[PBE] cubic barium diiodide (BaI2) (Fm-3m): magnetic moment per atom = 0.00 μB per atom
[r2SCAN] Cs2NaInH6 (P-3m1): magnetic moment per atom = 0.00 μB per atom
[r2SCAN] monoclinic Ag2RuSbO6 (Pm): magnetic moment per atom = 0.15 μB per atom
[PBEsol] BaPa2O6 (P4/mmm): magnetic moment per atom = 0.00 μB per atom